DFT results

We ran DFT-PBE on SnSi3CGe3 (Cm) (remark: doubtful: it includes the strain energy of another functional's geometry) and found that its enthalpy of formation is 0.19 eV/atom.
We ran DFT-PBEsol on B$_{2}$AlAsSb$_{2}$ (P3m1, #156) and found that its enthalpy of formation is 0.16 eV/atom.
We ran DFT (LDA) on Si3GeO8 (Immm) and found that its enthalpy of formation is -2.88 eV/atom.
We ran DFT-r2SCAN on YScAl2O6 (Imm2) and found that its enthalpy of formation is -3.60 eV/atom.
We ran PET-OMAD-S+D3(BJ) (machine-learned potential) on Bi$_{2}$InSbTe$_{6}$ (Cm, #8) and found that its enthalpy of formation is -0.20 eV/atom.
We ran PET-MAD-S 1.6 (machine-learned potential) on BaSeS (Cc, #9) and found that its enthalpy of formation is -1.66 eV/atom.
We ran DFT-PBE on intermetallic RuIr (P$\bar{3}$m1, #164) (remark: doubtful: it includes the strain energy of another functional's geometry) and found that its enthalpy of formation is -0.01 eV/atom.
We ran DFT-PBEsol on LaPtIn (P-62m) and found that its enthalpy of formation is -0.97 eV/atom.
We ran DFT-PBE on the silver indium bismuth oxide Ag$_{3}$In$_{2}$BiO$_{6}$ (C2/m, #12) and found that its enthalpy of formation is -0.95 eV/atom.
When GaAl4P4As (R3m) is calculated with DFT (LDA) (remark: doubtful: it includes the strain energy of another functional's geometry), the enthalpy of formation is -0.53 eV/atom.
We ran PBE+D3(BJ) on a 2D sheet of silver aluminum chloride AgAlCl$_{4}$ (C2/m, #12) (1-layer slab) and found that its enthalpy of formation is -1.16 eV/atom.
We ran DFT-PBEsol on Ge$_{2}$Si (P3m1, #156) and found that its enthalpy of formation is 0.02 eV/atom.
We ran PET-OMAD-S (machine-learned potential) on a 2D sheet of Ga$_{8}$TeSe$_{3}$S$_{4}$ and found that its enthalpy of formation is -0.56 eV/atom.
When ZrSiTe (P4/nmm) is calculated with PET-MAD-S 1.6 (machine-learned potential) (remark: doubtful: it relaxed to a cell whose proportions differ from the given one's by over 8%), the enthalpy of formation is -0.90 eV/atom.
When a 2D sheet of SnGeSb$_{4}$Te$_{8}$ (Cm, #8) (1-layer slab) is calculated with PET-OMat-S (machine-learned potential) (remark: doubtful: it includes the strain energy of another functional's geometry), the enthalpy of formation is -0.12 eV/atom.
When TaSnS$_{3}$Se (Pm, #6) is calculated with PBE+D3(BJ), the enthalpy of formation is -0.72 eV/atom.